DFT results

When the exchange reaction SiHCl$_3$(g) + SiH$_4$(g) → SiH$_2$Cl$_2$(g) + SiH$_3$Cl(g) is calculated with PW6B95-D3(BJ)//ωB97X-D3(BJ) (remark: not checked against measurements), the singlet TS enthalpy relative to isolated reactants (T = 298 K) is 177.2 kJ/mol. When the gas-phase reaction WCl$_4$F + HF → WCl$_3$F$_2$ + HCl is calculated with ωB97M-V//ωB97X-D3(BJ) (remark: this method missed its lab check on activation energies; strong spin-orbit coupling is left out), the enthalpy of the doublet transition state relative to the separated reactants at 298 K is -4.6 kJ/mol. When the NbF$_4$ + GeH$_3$F abstraction channel of the gas-phase NbF$_5$ + GeH$_3$ reaction is calculated with PW6B95-D3(BJ)//ωB97X-D3(BJ) (remark: the same calculation in ωB97M-V missed its lab check on activation energies), the enthalpy of the doublet transition state relative to the separated reactants at 298 K is 1.6 kJ/mol. We ran PBE0-D3(BJ)//ωB97X-D3(BJ) (ωB97X-V for some structures) on the gas-phase reaction MoOCl4 + Si(OCH3)(OSiH3)3 → Mo(OSi(OSiH3)3)(CH3O)Cl4 (second reactant: a molecular model of a methoxy group; surface modeled: silica) (remark: not checked against measurements) and found that its singlet TS enthalpy relative to isolated reactants (T = 298 K) is 52.8 kJ/mol. We ran PBE0-D3(BJ)//ωB97X-D3(BJ) on the gas-phase addition MoO2Br2 + H2S → MoO(OH)(SH)Br2 (remark: not checked against measurements) and found that its singlet TS enthalpy relative to isolated reactants (T = 298 K) is 70.0 kJ/mol. We ran PBE0-D3(BJ)//ωB97X-D3(BJ) on the exchange reaction SnHCl(g) + SiH$_4$(g) → SnH$_2$(g) + SiH$_3$Cl(g) (remark: not checked against measurements) and found that its singlet TS enthalpy relative to isolated reactants (T = 298 K) is 53.4 kJ/mol. When the gas-phase reaction TaFI$_4$ + HF → TaF$_2$I$_3$ + HI is calculated with PBE0-D3(BJ)//ωB97X-D3(BJ) (remark: the same calculation in ωB97M-V missed its lab check on activation energies), the singlet TS enthalpy relative to isolated reactants (T = 298 K) is 1.7 kJ/mol. When the gas-phase protolysis MoO2(acac)2 + H2O2 → MoO2(acac)(OOH) + Hacac (Hacac: acetylacetone (enol), acac: acetylacetonate) is calculated with r²SCAN-D4//ωB97X-D3(BJ) (remark: the same calculation in ωB97M-V missed its lab check on activation energies; the saddle lies below the separated products), the singlet TS enthalpy relative to isolated reactants (T = 298 K) is -14.9 kJ/mol.